First-principles data

## a-InGaZnO4 (low density, 5.24 g/cc), Ga atom (neighbours O at 1.90, 1.92, 2.04 and 2.05 Å; H at 1.55 Å; nearest metal In at 2.93 Å; 1.55 Å from the defect) at interstitial H (charge -1; as H on metal; nearest metals Ga at 1.5 Å, Zn at 2.7 Å, Ga at 2.8 Å, Ga at 3.0 Å and In at 3.0 Å)
HSE06 on r2SCAN geometries results
remark: such values missed their lab check; a learned potential made the glass; usually not the lowest form at this charge
quadrupole coupling C_Q of ⁷¹Ga: -40.2 MHz
field-gradient asymmetry η: 0.35